{"formula": "orthorhombic Be1 Ir1 Si1", "sg": "Pnma, No. 62", "xc": "r²SCAN", "magnetic moment per atom [μB/atom]": 0.00}
{"formula": "trigonal Cl6 Cs1 Lu1 Sr1", "sg": "P-31c, No. 163", "xc": "GGA-PBE", "magnetic moment per atom [μB/atom]": 0.00}
{"formula": "trigonal Cu1 Ni1 O2", "sg": "P3_121, No. 152", "xc": "r²SCAN", "magnetic moment per atom [μB/atom]": 0.25}
{"formula": "rhombohedral Ca1 F3 Li1", "sg": "R3c, No. 161", "xc": "PBE0", "magnetic moment per atom [μB/atom]": 0.00}
{"formula": "Ti4Rh", "sg": "I4/m", "xc": "GGA-PBE", "magnetic moment per atom [μB/atom]": 0.00}
{"formula": "monoclinic Ba1 Br6 Th1", "sg": "C2/m, No. 12", "xc": "r²SCAN+rVV10", "magnetic moment per atom [μB/atom]": 0.00}
{"formula": "tetragonal Cd3 Mn1 Se4", "sg": "I-42m, No. 121", "xc": "r²SCAN", "magnetic moment per atom [μB/atom]": 0.00}
{"formula": "orthorhombic B5 Cr1 Fe2 Mn2", "sg": "Cmcm, No. 63", "xc": "GGA-PBE", "magnetic moment per atom [μB/atom]": 0.74}
{"formula": "tetragonal Ga1 Mn3 Pt4", "sg": "P4/mmm, No. 123", "xc": "GGA-PBE", "magnetic moment per atom [μB/atom]": 0.00}
{"formula": "Ag2TiBr6", "sg": "R3", "xc": "r²SCAN+rVV10", "magnetic moment per atom [μB/atom]": 0.00}
{"formula": "L10 MnPd", "xc": "GGA-PBE", "magnetic moment per atom [μB/atom]": 0.00}
{"formula": "cubic Nb1 Os2 Sc1", "sg": "Fm-3m, No. 225", "xc": "r²SCAN", "magnetic moment per atom [μB/atom]": 0.00}